Relaxed structures from a DFT study of these cases:
- an O vacancy with added 2 H near the interface of SiO2 on the polar faces of GaN
- an O vacancy near the interface of SiO2 on the polar faces of GaN

They can include metastable forms and reference structures, such as a clean host or a free molecule. Learned potentials proposed many of the starting structures, and made any amorphous part.

A periodic cell (Ga79H8N75O72Si33, charge +2), relaxed in r2SCAN:
267
Lattice="11.4786 0 0 -0.4415 11.4701 0 0.483 -0.349 25.1699" pbc="T T T"
N 2.306 8.876 0.445
N 8.472 7.234 0.519
N 4.61 11.145 0.593
N 9.395 4.214 0.708
N 6.262 4.918 0.746
N 3.234 5.768 0.726
N 0.127 6.508 0.731
N 5.425 8.048 0.687
N 10.725 9.597 0.834
N 7.74 10.384 0.837
N 1.904 0.492 0.856
N 10.332 1.218 0.908
N 7.214 1.959 0.89
N 1.026 3.505 0.856
N 4.126 2.761 0.966
Ga 4.086 9.383 1.204
Ga 3.74 0.919 1.33
Ga 8.028 5.464 1.264
Ga 1.89 7.091 1.264
Ga 10.267 7.769 1.252
Ga 7.213 8.582 1.32
Ga 1.042 10.124 1.325
Ga 6.776 0.146 1.365
Ga 8.993 2.462 1.428
Ga 2.779 4.033 1.44
Ga 11.134 4.77 1.367
Ga 5.012 6.238 1.366
Ga 0.579 1.74 1.494
Ga 5.9 3.222 1.516
Ga 9.469 10.922 1.489
N 4.112 9.358 3.219
N 6.777 0.163 3.336
N 3.704 0.934 3.324
N 11.167 4.767 3.334
N 8.083 5.537 3.263
N 5.008 6.297 3.317
N 1.917 7.088 3.255
N 10.272 7.818 3.253
N 7.213 8.576 3.28
N 1.043 10.111 3.294
N 0.605 1.724 3.422
N 8.975 2.48 3.388
N 5.897 3.233 3.435
N 2.789 4.023 3.381
N 9.439 10.888 3.42
Ga 1.938 0.427 3.943
Ga 3.238 5.82 3.941
Ga 0.142 6.568 3.896
Ga 8.529 7.302 3.93
Ga 5.438 8.092 3.905
Ga 2.373 8.853 3.92
Ga 10.76 9.583 3.939
Ga 4.571 11.122 3.936
Ga 10.31 1.214 4.01
Ga 7.218 1.941 3.997
Ga 4.115 2.723 3.98
Ga 1.02 3.519 3.993
Ga 9.395 4.279 3.959
Ga 6.341 5.039 3.969
Ga 7.657 10.357 3.955
N 1.929 0.44 5.909
N 7.214 1.962 5.944
N 4.123 2.745 5.941
N 1.027 3.516 5.941
N 9.402 4.287 5.925
N 6.34 5.049 5.93
N 3.257 5.825 5.906
N 0.157 6.577 5.889
N 8.538 7.322 5.91
N 5.461 8.095 5.893
N 2.382 8.865 5.903
N 10.771 9.608 5.909
N 7.665 10.368 5.922
N 4.581 11.136 5.915
N 10.317 1.214 5.968
Ga 6.792 0.177 6.549
Ga 3.693 0.947 6.515
Ga 0.619 1.72 6.543
Ga 8.974 2.494 6.539
Ga 5.905 3.261 6.542
Ga 2.798 4.042 6.512
Ga 11.173 4.792 6.517
Ga 5.024 6.319 6.549
Ga 1.926 7.083 6.514
Ga 10.299 7.84 6.528
Ga 4.152 9.358 6.541
Ga 1.051 10.136 6.522
Ga 9.436 10.879 6.527
Ga 8.089 5.553 6.584
Ga 7.22 8.596 6.554
N 6.811 0.189 8.516
N 3.699 0.965 8.478
N 0.641 1.73 8.53
N 8.969 2.493 8.486
N 5.91 3.276 8.507
N 2.789 4.066 8.462
N 11.173 4.795 8.482
N 5.041 6.318 8.538
N 1.942 7.093 8.504
N 10.298 7.863 8.511
N 7.231 8.606 8.537
N 4.173 9.364 8.537
N 1.068 10.16 8.51
N 9.455 10.884 8.492
N 8.085 5.553 8.567
Ga 10.303 1.223 9.042
Ga 4.115 2.784 9.032
Ga 0.148 6.576 9.036
Ga 1.973 0.456 9.143
Ga 7.214 1.984 9.143
Ga 1.041 3.553 9.093
Ga 9.418 4.254 9.14
Ga 3.284 5.804 9.124
Ga 2.384 8.888 9.075
Ga 10.789 9.644 9.131
Ga 4.596 11.19 9.084
Ga 6.324 5.03 9.233
Ga 8.536 7.332 9.178
Ga 5.499 8.074 9.192
Ga 7.7 10.39 9.166
N 4.06 2.839 10.923
N 10.327 1.24 10.97
N 0.175 6.608 11.012
N 7.181 1.978 11.117
N 1.011 3.557 11.083
N 9.424 4.219 11.076
N 3.274 5.83 11.117
N 2.412 8.897 11.096
N 10.862 9.633 11.127
N 7.759 10.409 11.122
N 4.567 11.215 11.052
N 8.553 7.327 11.183
N 5.508 8.09 11.235
N 2.002 0.487 11.256
N 6.285 5.016 11.272
Ga 0.589 1.747 11.419
Ga 1.944 7.095 11.39
Ga 4.203 9.424 11.472
Ga 10.331 7.857 11.558
Ga 6.816 0.185 11.742
Ga 3.816 1.118 11.695
Ga 8.975 2.442 11.742
Ga 5.79 3.17 11.704
Ga 11.158 4.822 11.686
Ga 9.538 10.952 11.703
Ga 2.782 4.04 11.776
Ga 8.111 5.485 11.774
Ga 7.289 8.66 11.885
Ga 1.115 10.158 11.868
Ga 4.986 6.314 11.976
O 4.881 1.983 13.17
H 2.764 3.959 13.293
O 10.657 -0.181 13.379
O 8.897 1.806 13.443
O 11.093 5.439 13.391
O 5.971 11.023 13.39
O 8.409 5.244 13.519
H 10.463 8.652 13.509
O 1.644 9.866 13.623
O 7.411 8.847 13.7
O 4.768 6.295 13.796
H 10.312 7.953 13.783
Si 9.678 0.706 14.343
Si 9.792 5.291 14.336
Si 6.917 10.208 14.423
Si 4.895 2.331 14.777
O 6.08 3.439 14.909
O 3.083 7.953 14.853
Si 2.271 9.317 14.966
O 8.145 11.125 14.957
Si 3.896 6.528 15.133
O 9.906 3.966 15.225
H 3.466 10.405 15.152
O 3.445 2.832 15.267
O 2.736 5.383 15.288
O 9.752 6.603 15.319
O 10.555 1.435 15.498
O 5.219 0.989 15.647
O 0.894 3.354 15.726
O 5.872 9.976 15.69
Si 2.407 3.909 15.917
Si 10.828 2.942 16.049
O 7.424 5.637 16.008
Si 4.668 10.935 16.101
Si 6.794 4.133 16.209
O 1.447 9.496 16.29
Si 8.581 6.735 16.432
O 4.736 6.668 16.537
O 8.205 8.318 16.611
O 7.834 3.068 16.819
O 10.429 9.776 16.85
O 5.583 4.322 17.272
O 2.634 3.997 17.484
Si 0.405 9.528 17.544
Si 8.951 9.483 17.484
O 4.048 10.687 17.533
O 10.324 3.03 17.603
O 7.978 10.763 17.698
Si 5.249 5.801 17.86
O 9.126 6.285 17.885
Si 8.776 2.988 18.151
O 0.501 8.108 18.317
O 0.852 10.753 18.51
O 6.6 6.278 18.665
O 8.487 1.613 18.928
Si 2.703 4.758 18.895
O 4.04 5.686 18.917
Si 7.91 0.115 19.024
O 9.336 9.038 18.997
O 6.312 0.113 19.098
O 8.337 4.2 19.145
O 1.415 5.711 19.097
Si 8.13 5.813 19.082
Si 4.315 11.197 19.086
O 3.91 1.083 19.299
Si 0.961 7.183 19.584
O 2.778 3.556 19.945
O 3.911 9.957 20.04
Si 1.098 -0.239 20.07
Si 3.05 2.02 20.328
O 2.252 7.881 20.258
Si 9.367 9.961 20.346
O 1.596 1.27 20.364
O 8.015 10.839 20.355
O 10.572 11.037 20.404
O 8.582 6.496 20.466
O 11.212 6.986 20.634
Si 2.769 9.244 20.961
O 1.512 10.261 21.029
Si 9.761 7.241 21.298
O 9.504 8.832 21.466
O 3.93 2.173 21.667
O 5.354 0.047 22.309
O 3.208 8.879 22.477
Si 4.841 1.483 22.799
O 9.661 6.696 22.84
O 5.738 8.971 23.389
O 6.062 2.248 23.549
O 4.92 4.468 23.518
O 11.089 4.579 23.548
O 1.078 7.674 23.546
O 9.782 2.232 23.632
O 8.375 4.416 23.64
O 2.335 5.074 23.566
O 1.142 1.213 23.734
O 6.987 6.573 23.662
O 7.808 -0.239 23.791
O 4.297 6.92 23.808
O 8.35 8.644 23.821
Si 2.267 8.708 23.805
Ga 5.622 10.713 23.753
O 9.937 10.664 23.814
Ga 0.762 5.909 23.934
Si 8.541 7.057 23.948
O 1.659 10.223 23.874
O 3.726 1.041 23.961
Si 9.805 3.774 24.049
Ga 6.614 4.016 23.957
Ga 10.876 0.906 24.098
Si 3.788 5.399 24.095
Si 5.751 7.576 24.082
Si 8.47 10.181 24.231
Si 2.329 0.3 24.265
H 7.674 1.582 25.032
H 1.517 3.11 25.001
H 11.154 9.366 24.986
H 4.683 2.446 25.12

A periodic cell (Ga79H8N75O72Si33, charge +2), relaxed in r2SCAN:
267
Lattice="11.4786 0 0 -0.4415 11.4701 0 0.483 -0.349 25.1699" pbc="T T T"
N 2.304 8.866 0.45
N 8.459 7.219 0.517
N 4.598 11.138 0.61
N 9.388 4.202 0.715
N 3.225 5.754 0.733
N 0.122 6.499 0.736
N 5.41 8.035 0.698
N 6.252 4.903 0.758
N 10.714 9.582 0.84
N 1.893 0.481 0.862
N 10.32 1.206 0.916
N 7.205 1.947 0.903
N 1.016 3.489 0.865
N 7.726 10.376 0.855
N 4.117 2.745 0.98
Ga 4.076 9.373 1.215
Ga 3.725 0.904 1.347
Ga 8.019 5.45 1.268
Ga 1.885 7.084 1.269
Ga 10.255 7.754 1.254
Ga 7.202 8.57 1.322
Ga 1.034 10.109 1.322
Ga 6.763 0.135 1.381
Ga 8.985 2.45 1.438
Ga 2.77 4.018 1.444
Ga 11.127 4.758 1.37
Ga 5.003 6.225 1.374
Ga 0.568 1.723 1.504
Ga 5.89 3.207 1.527
Ga 9.459 10.909 1.497
N 4.104 9.338 3.232
N 3.692 0.91 3.342
N 11.159 4.744 3.341
N 8.074 5.513 3.269
N 5.001 6.276 3.326
N 1.911 7.068 3.265
N 10.263 7.796 3.259
N 7.204 8.555 3.286
N 1.034 10.09 3.297
N 6.768 0.141 3.353
N 0.595 1.698 3.434
N 8.968 2.456 3.4
N 5.888 3.209 3.448
N 2.78 4 3.387
N 9.431 10.866 3.43
Ga 3.231 5.796 3.945
Ga 0.135 6.545 3.9
Ga 8.518 7.279 3.933
Ga 5.43 8.071 3.913
Ga 2.364 8.836 3.927
Ga 10.753 9.561 3.945
Ga 1.926 0.399 3.959
Ga 10.301 1.189 4.024
Ga 7.21 1.918 4.01
Ga 4.104 2.699 3.99
Ga 1.013 3.493 3.998
Ga 9.386 4.256 3.965
Ga 6.333 5.015 3.975
Ga 7.65 10.334 3.966
Ga 4.562 11.1 3.951
N 1.917 0.402 5.934
N 1.021 3.479 5.947
N 9.393 4.253 5.933
N 6.332 5.016 5.937
N 3.253 5.79 5.912
N 0.154 6.543 5.898
N 8.526 7.289 5.912
N 5.454 8.069 5.903
N 2.374 8.845 5.915
N 10.765 9.576 5.918
N 7.661 10.337 5.936
N 4.575 11.107 5.931
N 10.31 1.179 5.988
N 7.207 1.93 5.96
N 4.112 2.711 5.953
Ga 3.685 0.912 6.53
Ga 5.893 3.229 6.548
Ga 2.788 4.008 6.522
Ga 11.165 4.752 6.514
Ga 1.93 7.058 6.506
Ga 10.287 7.807 6.523
Ga 9.432 10.841 6.547
Ga 6.787 0.144 6.564
Ga 0.611 1.689 6.561
Ga 8.968 2.46 6.554
Ga 8.08 5.52 6.591
Ga 5.021 6.291 6.553
Ga 7.215 8.565 6.566
Ga 4.146 9.33 6.554
Ga 1.035 10.099 6.551
N 6.806 0.147 8.534
N 3.688 0.92 8.496
N 8.967 2.447 8.507
N 5.893 3.234 8.511
N 2.775 4.025 8.477
N 11.164 4.744 8.479
N 5.041 6.287 8.539
N 1.962 7.069 8.49
N 10.284 7.809 8.497
N 7.231 8.569 8.549
N 9.458 10.831 8.518
N 0.635 1.693 8.558
N 8.074 5.51 8.576
N 4.169 9.331 8.557
N 1.043 10.109 8.567
Ga 4.102 2.739 9.047
Ga 0.162 6.539 8.974
Ga 10.299 1.169 9.065
Ga 7.2 1.947 9.149
Ga 1.028 3.516 9.116
Ga 9.406 4.217 9.142
Ga 3.287 5.764 9.116
Ga 2.392 8.854 9.092
Ga 4.591 11.153 9.11
Ga 1.962 0.416 9.162
Ga 6.308 4.987 9.233
Ga 8.534 7.29 9.196
Ga 5.501 8.041 9.207
Ga 10.755 9.556 9.182
Ga 7.7 10.349 9.189
N 4.033 2.783 10.937
N 0.243 6.545 10.894
N 10.328 1.165 10.996
N 7.169 1.95 11.114
N 0.982 3.524 11.142
N 9.408 4.185 11.098
N 3.29 5.781 11.105
N 7.77 10.368 11.146
N 4.568 11.182 11.077
N 8.539 7.264 11.188
N 5.521 8.058 11.24
N 2.433 8.862 11.182
N 10.809 9.476 11.21
N 1.987 0.428 11.303
N 6.248 4.963 11.26
Ga 1.971 7.043 11.366
Ga 0.575 1.701 11.464
Ga 4.238 9.396 11.538
Ga 11.134 4.843 11.633
Ga 3.818 1.073 11.741
Ga 8.967 2.394 11.722
Ga 5.767 3.125 11.734
Ga 10.347 7.615 11.685
Ga 6.833 0.158 11.755
Ga 2.785 4.004 11.788
Ga 8.052 5.44 11.765
Ga 1.068 10.075 11.791
Ga 9.547 10.874 11.76
Ga 7.305 8.618 11.919
Ga 4.986 6.289 11.972
O 10.699 6.033 13.095
O 4.882 1.99 13.194
H 2.77 3.954 13.307
O 10.737 -0.153 13.434
O 8.864 1.75 13.411
O 5.999 11.016 13.395
O 8.219 5.265 13.545
O 7.412 8.835 13.729
O 1.073 9.799 13.748
O 4.73 6.374 13.777
H 0.267 10.337 13.993
Si 9.632 5.52 14.252
Si 9.671 0.722 14.358
Si 6.908 10.201 14.467
O 2.906 7.976 14.682
Si 4.937 2.381 14.807
O 6.017 3.612 14.817
O 10.15 4.141 14.886
H 0.412 7.657 14.921
O 8.193 11.094 14.948
Si 1.476 8.657 15.001
H 3.512 10.699 15.032
Si 3.803 6.612 15.072
O 2.699 5.409 15.243
O 3.478 2.863 15.314
O 9.616 6.744 15.304
O 10.493 1.562 15.473
O 5.413 1.134 15.707
O 0.937 3.35 15.674
O 5.871 10.052 15.714
Si 10.833 3.092 15.919
Si 2.424 3.942 15.918
O 7.275 5.873 15.959
Si 4.592 11.028 15.981
Si 6.703 4.339 16.11
O 1.444 9.528 16.338
Si 8.455 6.925 16.413
O 4.597 6.812 16.496
O 8.148 8.511 16.602
O 7.829 3.332 16.664
O 10.428 9.89 16.841
O 5.503 4.476 17.195
O 10.263 3.304 17.434
O 2.553 4.105 17.49
Si 8.934 9.649 17.472
O 4.061 10.815 17.484
Si 0.385 9.6 17.583
O 7.989 10.941 17.666
Si 5.156 5.948 17.807
O 9.02 6.451 17.847
Si 8.726 3.193 18.021
O 0.426 8.157 18.319
O 6.504 6.425 18.62
O 0.831 10.807 18.562
O 8.455 1.803 18.774
Si 2.659 4.848 18.91
O 3.971 5.809 18.886
Si 4.761 -0.185 19.02
Si 7.899 0.3 18.972
Si 8.033 5.96 19.041
O 9.316 9.203 18.987
O 6.31 0.247 19.108
O 8.26 4.351 19.064
O 1.366 5.784 19.172
O 3.893 1.157 19.289
Si 0.905 7.274 19.607
O 2.815 3.644 19.951
O 3.926 10.035 19.995
Si 1.112 -0.144 20.113
O 2.188 8.014 20.244
Si 3.054 2.095 20.321
O 8.054 11.073 20.314
O 1.576 1.386 20.351
O 8.496 6.617 20.432
Si 9.339 10.102 20.352
O 10.603 11.098 20.497
O 11.138 7.112 20.64
Si 2.792 9.347 20.943
O 1.585 10.419 21.077
Si 9.674 7.35 21.28
O 9.375 8.936 21.455
O 3.923 2.206 21.676
O 5.336 0.055 22.321
O 3.217 8.912 22.453
Si 4.82 1.494 22.802
O 9.605 6.741 22.799
O 5.709 8.974 23.413
O 4.919 4.484 23.516
O 11.056 4.61 23.548
O 1.104 7.66 23.532
O 9.779 2.237 23.634
O 6.042 2.25 23.566
O 2.324 5.045 23.579
O 1.124 1.196 23.741
O 8.364 4.427 23.655
O 6.953 6.567 23.667
O 7.791 -0.239 23.808
O 4.26 6.926 23.817
Si 2.286 8.703 23.785
Ga 5.602 10.72 23.763
O 9.917 10.653 23.831
Ga 0.762 5.907 23.936
Si 8.51 7.049 23.945
O 8.308 8.639 23.851
O 1.657 10.209 23.889
O 3.704 1.047 23.964
Ga 6.603 4.014 23.965
Ga 10.858 0.898 24.103
Si 9.794 3.778 24.054
Si 3.774 5.393 24.1
Si 5.723 7.574 24.093
Si 8.448 10.176 24.248
Si 2.318 0.289 24.267
H 7.662 1.567 25.046
H 1.511 3.09 25.01
H 11.142 9.353 24.992
H 4.679 2.421 25.133

A periodic cell (Ga79H8N75O72Si33, charge +3, net moment 1 μB), relaxed in r2SCAN:
267
Lattice="11.4786 0 0 -0.4415 11.4701 0 0.483 -0.349 25.1699" pbc="T T T"
N 2.322 8.859 0.426
N 8.493 7.237 0.533
N 4.61 11.143 0.601
N 9.416 4.213 0.721
N 3.264 5.747 0.742
N 0.153 6.488 0.729
N 5.425 8.047 0.691
N 6.304 4.974 0.799
N 10.727 9.58 0.847
N 1.898 0.469 0.855
N 10.328 1.202 0.913
N 7.222 1.967 0.88
N 4.139 2.745 0.924
N 1.039 3.48 0.868
N 7.736 10.385 0.855
Ga 4.083 9.383 1.225
Ga 3.731 0.909 1.341
Ga 8.086 5.476 1.334
Ga 1.907 7.08 1.275
Ga 10.297 7.753 1.272
Ga 7.221 8.585 1.344
Ga 1.047 10.098 1.336
Ga 6.778 0.154 1.385
Ga 9.005 2.456 1.449
Ga 11.161 4.755 1.392
Ga 5.014 6.262 1.429
Ga 0.576 1.717 1.511
Ga 5.908 3.231 1.486
Ga 2.79 4.005 1.455
Ga 9.472 10.908 1.51
N 4.121 9.344 3.226
N 6.783 0.152 3.345
N 3.707 0.918 3.324
N 11.183 4.745 3.349
N 8.104 5.521 3.296
N 1.933 7.069 3.261
N 10.287 7.796 3.265
N 7.222 8.561 3.293
N 1.054 10.089 3.299
N 0.611 1.698 3.433
N 8.986 2.462 3.4
N 5.905 3.223 3.41
N 2.803 3.999 3.385
N 5.018 6.288 3.351
N 9.447 10.867 3.434
Ga 0.157 6.546 3.919
Ga 5.448 8.085 3.939
Ga 2.382 8.837 3.94
Ga 1.943 0.401 3.966
Ga 10.317 1.191 4.037
Ga 7.223 1.931 4.008
Ga 4.13 2.703 3.992
Ga 1.034 3.489 4.009
Ga 9.414 4.255 3.989
Ga 6.352 5.017 3.99
Ga 3.244 5.796 3.963
Ga 8.543 7.291 3.958
Ga 10.771 9.564 3.959
Ga 7.665 10.344 3.978
Ga 4.576 11.109 3.953
N 1.933 0.404 5.933
N 4.131 2.714 5.946
N 9.412 4.255 5.944
N 6.349 5.018 5.94
N 3.268 5.791 5.918
N 0.172 6.545 5.904
N 8.543 7.295 5.923
N 5.469 8.074 5.911
N 2.391 8.846 5.916
N 10.782 9.579 5.922
N 7.675 10.343 5.938
N 4.589 11.111 5.924
N 10.325 1.182 5.991
N 7.221 1.937 5.953
N 1.039 3.48 5.95
Ga 3.7 0.916 6.536
Ga 2.805 4.008 6.532
Ga 11.185 4.754 6.531
Ga 1.947 7.061 6.523
Ga 10.306 7.81 6.539
Ga 6.801 0.151 6.569
Ga 0.627 1.69 6.573
Ga 8.982 2.461 6.566
Ga 5.909 3.232 6.56
Ga 8.098 5.523 6.604
Ga 5.036 6.294 6.565
Ga 7.231 8.571 6.581
Ga 4.16 9.336 6.566
Ga 1.052 10.102 6.563
Ga 9.447 10.844 6.559
N 6.819 0.151 8.532
N 3.7 0.923 8.494
N 8.979 2.448 8.513
N 5.906 3.236 8.514
N 2.788 4.026 8.48
N 11.179 4.746 8.488
N 5.054 6.289 8.542
N 1.976 7.071 8.498
N 10.3 7.81 8.504
N 9.472 10.832 8.522
N 0.647 1.695 8.562
N 8.088 5.51 8.581
N 7.244 8.571 8.554
N 4.182 9.334 8.556
N 1.058 10.11 8.57
Ga 0.176 6.54 8.992
Ga 10.312 1.17 9.077
Ga 4.115 2.74 9.055
Ga 1.042 3.517 9.128
Ga 3.301 5.766 9.127
Ga 2.408 8.857 9.106
Ga 4.603 11.156 9.115
Ga 1.976 0.418 9.171
Ga 7.212 1.948 9.159
Ga 9.42 4.216 9.154
Ga 6.32 4.989 9.242
Ga 8.548 7.292 9.204
Ga 5.512 8.044 9.216
Ga 10.769 9.557 9.192
Ga 7.711 10.352 9.197
N 4.044 2.783 10.941
N 0.257 6.546 10.91
N 10.34 1.164 11.007
N 7.177 1.95 11.119
N 0.993 3.525 11.149
N 9.418 4.183 11.108
N 3.301 5.78 11.11
N 7.779 10.368 11.149
N 4.578 11.186 11.073
N 8.551 7.263 11.189
N 5.53 8.059 11.241
N 2.45 8.864 11.187
N 10.819 9.476 11.211
N 1.997 0.428 11.301
N 6.256 4.962 11.262
Ga 1.986 7.045 11.381
Ga 0.587 1.703 11.472
Ga 11.143 4.843 11.648
Ga 4.257 9.403 11.556
Ga 3.827 1.072 11.745
Ga 8.975 2.391 11.733
Ga 5.775 3.124 11.741
Ga 10.357 7.615 11.696
Ga 6.842 0.158 11.761
Ga 2.796 4.005 11.794
Ga 8.06 5.44 11.769
Ga 1.079 10.074 11.789
Ga 9.555 10.871 11.767
Ga 7.316 8.615 11.918
Ga 4.997 6.289 11.977
O 10.692 6.031 13.105
O 4.88 1.977 13.197
H 2.785 3.946 13.311
O 10.727 -0.174 13.449
O 8.846 1.719 13.409
O 5.982 10.975 13.381
O 8.208 5.272 13.55
O 7.422 8.816 13.728
O 1.073 9.798 13.737
O 4.734 6.377 13.78
H 0.263 10.333 13.984
Si 9.622 5.513 14.26
Si 9.656 0.701 14.366
Si 6.898 10.174 14.463
O 2.903 7.971 14.689
Si 4.922 2.362 14.811
O 6.002 3.592 14.828
O 10.131 4.122 14.878
H 0.409 7.633 14.865
Si 1.462 8.64 14.977
H 3.491 10.675 15.007
O 8.171 11.078 14.955
Si 3.8 6.604 15.07
O 2.694 5.401 15.223
O 3.464 2.848 15.319
O 9.608 6.724 15.328
O 10.475 1.547 15.478
O 5.391 1.106 15.704
O 0.922 3.34 15.66
O 5.848 10.018 15.699
Si 10.819 3.079 15.913
Si 2.408 3.937 15.901
O 7.265 5.841 15.977
Si 4.572 10.997 15.956
Si 6.687 4.31 16.124
O 1.387 9.509 16.314
Si 8.437 6.9 16.426
O 4.588 6.791 16.501
O 8.095 8.48 16.598
O 7.811 3.299 16.672
O 10.36 9.87 16.832
O 5.489 4.453 17.212
O 10.253 3.295 17.431
O 2.521 4.124 17.474
Si 0.322 9.567 17.549
Si 8.867 9.627 17.463
O 4.04 10.77 17.462
O 7.913 10.914 17.664
Si 5.145 5.93 17.813
O 9.002 6.448 17.869
Si 8.72 3.171 18.02
O 0.374 8.126 18.286
O 0.772 10.756 18.545
O 6.488 6.399 18.642
O 8.456 1.778 18.776
Si 2.631 4.864 18.891
O 3.955 5.804 18.892
Si 4.711 -0.169 18.975
Si 7.843 0.297 18.961
O 9.246 9.176 18.98
O 6.247 0.305 19.092
O 8.251 4.326 19.068
Si 8.018 5.934 19.053
O 3.798 1.16 19.192
O 1.351 5.803 19.184
Si 0.872 7.29 19.59
O 2.761 3.648 19.928
O 3.888 10.094 20.014
Si 1.024 -0.16 20.07
O 1.431 1.399 20.209
Si 2.912 2.075 20.197
O 2.134 8.07 20.234
Si 9.256 10.078 20.339
O 7.971 11.049 20.307
O 8.48 6.567 20.465
O 10.531 11.059 20.487
O 11.114 7.14 20.635
Si 2.74 9.396 20.934
O 1.549 10.491 21.076
Si 9.652 7.348 21.274
O 9.292 8.921 21.454
O 3.698 2.065 21.613
O 5.463 0.086 22.29
O 3.185 8.973 22.456
Si 4.65 1.401 22.68
O 9.647 6.774 22.818
O 5.87 2.301 23.337
O 5.671 8.96 23.391
O 11.13 4.558 23.538
O 1.15 7.59 23.496
O 4.991 4.344 23.602
O 8.47 4.483 23.612
O 2.385 4.957 23.592
O 1.11 1.19 23.739
O 9.761 2.23 23.661
O 6.987 6.526 23.697
O 7.779 -0.239 23.812
O 4.355 6.811 23.753
Si 2.255 8.7 23.777
O 9.905 10.636 23.82
Ga 5.597 10.703 23.793
O 3.685 0.892 23.906
Ga 0.823 5.854 23.938
O 8.239 8.632 23.862
O 1.536 10.161 23.904
Ga 6.737 4.495 24.031
Si 8.575 7.069 23.974
Ga 10.844 0.883 24.105
Si 9.854 3.771 24.069
Si 3.817 5.321 24.131
Si 5.736 7.579 24.103
Si 2.258 0.234 24.27
Si 8.44 10.175 24.253
H 7.731 1.584 25.025
H 1.526 3.084 25.014
H 11.158 9.355 25.001
H 4.68 2.434 25.078
